B3LYP run on CuPN2 (I-42d) finished: volume per atom = 9.9 A^3/atom